Computed values

* beta-tritin tetranitride(0001), 3.4 Å film: DFT (PBEsol) conduction band minimum below the vacuum level 4.91 eV
* ordered Si0.75Ge0.25(010) (Imm2), 19.3 Å film, hydrogen-capped: rSCAN conduction band minimum below the vacuum level 3.96 eV
* Y2Sc2InN5 (I4/mmm), (110) surface, 7.1 Å film: DFT (PBE) conduction band minimum below the vacuum level 2.55 eV
* 4H-SiC (P63mc), (10-10) surface, 5.4 Å film, hydrogen-capped: DFT-LDA conduction band minimum below the vacuum level 2.14 eV
* dibarium stannate, film, in (001) orientation,, about 13 Å thick, with Pb for the outermost Ba: DFT (PBE) conduction band minimum below the vacuum level 2.74 eV
* CdI2-type stannic selenide, two-dimensional (2D) nanosheet, 5 layers: r2SCAN+rVV10 conduction band minimum below the vacuum level 5.37 eV; vs measured: SnSe2 (P-3m1): electron affinity 5.18 eV (n-type)
* HfSiC2, film, in (11-20) orientation,, about 10 Å thick (on the ordered crystal's own axes), with V for the outermost Hf: vdW-DF-cx conduction band minimum below the vacuum level 4.20 eV
* α-quartz germanium(IV) oxide(0001) (P3121), 9.5 Å film: DFT (PBE) conduction band minimum below the vacuum level 4.61 eV